First-principles data

Q: What does PBEsol give for Hf2ZrGa3 (Cmmm) (+1.5% biaxial strain in the (001) plane) (remark: without LO-TO splitting)?
A: The highest-frequency Γ mode without LO–TO splitting is 218 cm-1.

Q: What does LC-ωPBE give for Li2SiSSe2 (Imm2) (remark: without LO-TO splitting)?
A: The highest-frequency Γ mode without LO–TO splitting is 524 cm-1.

Q: What does optB86b-vdW give for VCo (Pm-3m, #221) (remark: without LO-TO splitting)?
A: The highest-frequency Γ mode without LO–TO splitting is 199 cm-1.

Task: estimate the r2SCAN result for ordered SrScIn0.75Ga0.25 (I4mm, #107) (+2% uniaxial strain along [110]) (remark: without LO-TO splitting).
Answer: highest-frequency Γ mode without LO–TO splitting 230 cm-1